ωB97M-V//ωB97X-D3(BJ) run on gaseous Rh(CO)(PF3), name: carbonyl(trifluorophosphine)rhodium (remark: not checked against measurements) finished: IP_ad = 7.56 eV, EA_v = 1.49 eV, electron affinity E(optimized neutral) − E(optimized anion) = 2.11 eV
HSE06 on r2SCAN geometries run on amorphous In-Ga-Zn oxide (In:Ga:Zn = 4:2:3), O atom (bonded to 3 In; 2.66 Å from the defect) at an O vacancy (charge 0; the missing O was bonded to 1 In, 1 Ga and 1 Zn; nearest metals Ga at 1.5 Å, In at 1.7 Å, Zn at 2.3 Å, In at 3.2 Å and Zn at 3.4 Å) (remark: such values missed their lab check; a learned potential made the glass) finished: ¹⁷O C_Q = 4.82 MHz